Computed values

1. tetragonal tungsten trioxide [P4/ncc], (100) slab, 13.2 Å thick film: PBE calculated direct band gap 1.164 eV; vs expt.: bulk WO3 (P21/c): smallest direct gap 3.5 eV (direct optical gap, photoelectrochemical)
2. ZrFePdSi2 [I-4m2], (100) slab, 7.7 Å thick film: PBE (remark: doubtful) γ_surf 2.04 J/m2
3. Sb4S3Te3 [C2/m], sheet, 1 layer: r²SCAN+D3(BJ) (remark: doubtful: it includes the strain energy of another functional's geometry) E_f -0.14 eV per atom
4. Cs2PbCdCl6 [P4/mmm]: PBE lattice parameter a 7.770 angstrom, cell parameter along the c axis 5.605 angstrom
5. ordered ZnS0.6Se0.4 [Cm], neutral vacant S site (VS) (site 3 of 3), supercell size: 30 atoms, reference: pure elements: r2SCAN (remark: doubtful: it includes the strain energy of another functional's geometry) formation energy 4.04 eV
6. rock-salt LuS [Fm-3m], (110) surface, 5.6 Å film: WC (remark: doubtful) mean density of states in a window of roughly ±0.2 eV centred on EF 0.621 states/eV per atom
7. cobalt disilicide [R-3m], Pd substituting for Co (PdCo), biaxial ε∥ = -1% on (111), doping level 1/8: PBEsol mean density of states in a window of roughly ±0.4 eV centred on EF 0.313 states/eV per atom
8. In3GaSe3S [P3m1], I substituting for Se (ISe) (site 1 of 3), 1/12 substitution: HSE06 calculated largest spacing between adjacent energy levels near the Fermi level 1.159 eV, calculated occupied-unoccupied gap 0.000 eV
9. NbWS2Se2 [P-6m2], N substituting for Se (NSe), doped with 12.5% nitrogen: PBE mean density of states in a window of roughly ±0.4 eV centred on EF 0.348 states/eV per atom
10. PtCoOSe [R3m]: CHGNet 0.3.0 (machine-learned potential) lowest q = 0 optical phonon frequency ν_opt (minus sign if imaginary) 63.27 cm-1
11. CdSb4 [P21/c], (010) slab, 12.1 Å thick film: PBE ionization energy 4.45 eV
12. W2MoGeSi5 [Cm]: PBEsol mean density of states in a window of roughly ±0.4 eV centred on EF 0.154 states/eV per atom
13. FePtNi [Imm2], (100) surface, 4.0 Å film: PBE net spin moment 1.44 Bohr magnetons per atom
14. LaZn5 [P6/mmm]: PBEsol mean density of states in a window of roughly ±0.4 eV centred on EF 0.395 states/eV per atom
15. Ta2NbC3 [Immm], Mn substituting for Ta (MnTa), doped with 25% manganese: PBE mean density of states in a window of roughly ±0.4 eV centred on EF 0.438 states/eV per atom, spin polarization near EF 10.40 %, net spin magnetic moment per cell 2.809 μ_B, maximum local spin moment 2.587 μ_B
16. ordered Ga0.5Al0.5 [Pm], Cd substituting for Al (CdAl) (next to 8 Al and 4 Ga), 1/16 substitution: PW91 (remark: doubtful: it includes the strain energy of another functional's geometry) energy of substitution 0.39 eV
17. ordered MoS1.5Se0.5 [Cm], 2D form, 1L: LDA (remark: doubtful) harmonic average of the effective mass of holes over crystal directions 3.086 m_0
18. V3MoO8 [Immm]: LAK calculated band-gap energy 0.00 eV
19. Ti4C3N [R-3m], (11-20) slab, 7.6 Å thick film: r2SCAN mean density of states in a window of roughly ±0.2 eV centred on EF 0.300 states/eV per atom
20. SnSi2C3 [P3m1], neutral vacant Sn site (VSn) (site 2 of 2), calculated in a cell of 36 atoms: PBE (remark: doubtful: the moment doesn't fit the electron count, so bands are partly filled on this k-mesh) net spin magnetic moment per cell 1.743 μ_B, maximum local spin moment 0.362 μ_B
21. TaWMoN3 [P3m1], vanadium substituting for W, 1/4 substitution: PBEsol mean density of states in a window of roughly ±0.4 eV centred on EF 0.452 states/eV per atom
22. TiRh [P-6m2], (11-20) slab, 10.0 Å thick film: PBE (remark: doubtful: it includes the strain energy of another functional's geometry) γ_surf 1.64 J/m2
23. Sc2GaN3 [P-3m1], (10-10) slab, 5.5 Å thick film: PBEsol CBM depth below vacuum 3.41 eV
24. RbLiO [P63/mmc], Ni substituting for Li (NiLi), 1/8 substitution: LDA energy of substitution 2.79 eV
25. CaHfO2Te [I4mm]: PBE lattice parameter a 3.786 angstrom, cell parameter along the c axis 12.49 angstrom, ρ 7.016 g/cc, average nearest-neighbor distance ⟨dNN⟩ 2.375 angstrom, minimum atomic pair distance r_min 2.081 angstrom
26. gamma-titanium aluminide: PBE volume 16.2 Å³ per atom
27. WMoS2Se2 [Cm]: PBE+D3(BJ) volume 18.6 Å³ per atom
28. rhombohedral LaOF [R-3m], neutral F vacancy, 24-atom cell: r2SCAN calculated largest spacing between adjacent energy levels near the Fermi level 3.029 eV, calculated occupied-unoccupied gap 1.000 eV
29. Ga2TeSSe [Cc]: MACE-MPA-0 (machine-learned potential) E_f -0.51 eV per atom
30. simple cubic Ge [Pm-3m], (001) surface, 13.5 Å film: PBE calculated band-gap energy 0.00 eV
31. ferric oxide [R-3c], (0001) slab, 8.8 Å thick film: rigid-ion Morse (force field) γ_surf 3.66 J/m2; vs expt.: Fe2O3 (haematite, R-3c): mean surface energy 1.357 J/m² (surface free energy in vacuo)
32. C15 Laves phase BaPd2 [Fd-3m]: r2SCAN lattice parameter a 8.017 angstrom; vs expt.: a = 7.967 Å (C15)